When the reaction Hf(NMe2)4 → C8H23HfN4* + H* (by C-H scission; Hf(NMe2)4 = tetrakis(dimethylamido)hafnium) at a full inhibitor layer of benzotriazole (bound by benzotriazole → C6H5N3*; 1.9 per nm²), less one molecule per cell, on clean Ru(0001) surface (1.57 nm² cell) is calculated with r2SCAN+rVV10, the QTAIM charge of the reacting Ru atom at the transition state is 0.06 e, the QTAIM charge of the reacting C atom at the transition state is 0.23 e and the QTAIM charge of the reacting H atom at the transition state is -0.06 e.